First-principles data

Compound, Case, Theory, Remark, Quadrupole coupling C_Q of ¹⁷O [MHz]
amorphous-phase InGaZnO₄, "O atom (bonded to 1 In, 1 Ga and 1 Zn; 2.98 Å from the defect) at an O vacancy holding one H (charge +1; as H on metal; the missing O was bonded to 1 In, 1 Ga and 1 Zn; nearest metals Zn at 2.0 Å, Ga at 2.0 Å, In at 2.5 Å, Ga at 2.7 Å and Ga at 3.1 Å)", HSE06 on r²SCAN geometries, such values missed their lab check; a learned potential made the glass, -3.89